| Compound | Symmetry | Case | Theory | Remark | Result |
|---|---|---|---|---|---|
| corundum (aluminium oxide) | - | chlorine–gallium complex (Cl_O–Ga_Al), charge state -1 | DFT-r2SCAN | such values missed their lab check, which had only other elements | initial-state Al 2p core-level binding energy shift relative to the pristine crystal for an atom 2.4 Å from the defect center -0.49 eV; initial-state Al 2p core-level binding energy shift relative to the pristine crystal for an atom 2.6 Å from the defect center -0.46 eV; initial-state Al 2p core-level binding energy shift relative to the pristine crystal for an atom 3.2 Å from the defect center -0.17 eV; initial-state Al 2p core-level binding energy shift relative to the pristine crystal for an atom 3.4 Å from the defect center -0.60 eV |
| wurtzite aluminium nitride | No. 186 | yttrium–zinc complex (Y_Al–Zn_Al), charge state -1 | DFT-r2SCAN | such values missed their lab check, which had only other elements | initial-state Al 2p core-level binding energy shift relative to the pristine crystal for an atom 2.7 Å from the defect center -0.74 eV; initial-state Al 2p core-level binding energy shift relative to the pristine crystal for an atom 3.4 Å from the defect center -0.56 eV; initial-state Al 2p core-level binding energy shift relative to the pristine crystal for an atom 3.8 Å from the defect center -0.49 eV; ΔEB(Al 2p) relative to the perfect crystal (initial state, mean of 2 atoms 4.1 Å from the defect centre) -0.57 eV; ΔEB(Al 2p) relative to the perfect crystal (initial state, mean of 2 atoms 4.4 Å from the defect centre) -0.57 eV |